With HISS, we obtain for a near-interfacial O vacancy in the am-Al2O3/ZnO(11-20) heterostructure (2.4 Å into the ZnO from interface 2, site bonded to 4 Zn) (remark: one site in one model; not converged with the cell's size; the same calculation in HSE06 missed its lab check) an effective correlation energy U (charge +1) of -0.36 eV.

With TASK, we obtain for a Si vacancy near the nitrided SiO2/4H-SiC interfaces on both polar faces (5.8 Å into the 4H-SiC from interface 1, the Si face, (0001), of 4H-SiC against nitrided SiO2, at a site bonded to 4 C) (remark: one site in one model; the defect moves or rebonds away from this site; includes a wider rearrangement of the stack; the same calculation in HSE06 missed its lab check) an effective correlation energy U (charge +1) of 0.65 eV and an effective correlation energy U (charge 0) of -0.65 eV.